Computed values

Q: What does r²SCAN+rVV10 give for MgIn3AsSe4 in R3m, rhombohedral?
A: The shear modulus is 14 GPa and the Young modulus is 37 GPa.

Q: What does r2SCAN give for Bi8SiF6 in C2/c, monoclinic?
A: The shear modulus is 7 GPa and the Young modulus is 19 GPa.

Task: estimate the r2SCAN result for YIrTeS2 in Pnma.
Answer: shear modulus 40 GPa and Young modulus 104 GPa

Q: What does r2SCAN give for K3Cu2MgF9 in P4/nbm?
A: The shear modulus is 38 GPa and the Young modulus is 96 GPa.

Task: estimate the r2SCAN result for Sc3NbB6 in Amm2, orthorhombic.
Answer: shear modulus 182 GPa and Young modulus 415 GPa

Task: estimate the r²SCAN+U result for Cs3CuO3 in P-1, triclinic.
Answer: shear modulus 12 GPa and Young modulus 31 GPa

Q: What does r2SCAN give for KBiO3 in R-3c, rhombohedral?
A: The shear modulus is 61 GPa and the Young modulus is 153 GPa.

Q: What does r2SCAN give for Mg3TaO2N2 in P4/mmm, tetragonal?
A: The shear modulus is 163 GPa and the Young modulus is 390 GPa.